DFT results

PdCs2H6 [Fm-3m], on the lattice of Rb2PdH6 by DD-RSH-CAM → calculated band gap E_g 5.74 eV
RuY [Pm-3m], -0.75% uniaxial strain along [111] by HSE06 → calculated band gap E_g 0.00 eV
Sn3TiSSe7 [Pm], -2.4% biaxial strain in the (001) plane by HSE12s → calculated band gap E_g 0.00 eV
InAlO3 [R3c], -0.5% biaxial strain in the (0001) plane by DD-r²SCANH → calculated band gap E_g 5.44 eV
AlInNSb [P3m1] by HSE06 → calculated band gap E_g 0.00 eV
Pb5SO8 [P21/c], +1% biaxial strain in the (001) plane by GW (G0W0@PBE) → calculated band gap E_g 3.14 eV
Ti2Mo2CN [Imm2], -4.5% biaxial strain in the (100) plane by WC → calculated band gap E_g 0.00 eV
C2H6N4Se2 [P21/c], at 4.5 GPa by rVV10 → calculated band gap E_g 0.85 eV
Mg3SnSi2O8 [C2/m], -1% biaxial strain in the (100) plane by DD-RSH-CAM → calculated band gap E_g 4.31 eV
V7PdGe4 [P-3m1], on the lattice of PdNi7Ge4 by HISS → calculated band gap E_g 0.00 eV
ZrTi2S [Cmcm] by HSE06 → calculated band gap E_g 0.00 eV
AlNi5Co [I4mm], on the lattice of CoCu5Al by GAM → calculated band gap E_g 0.00 eV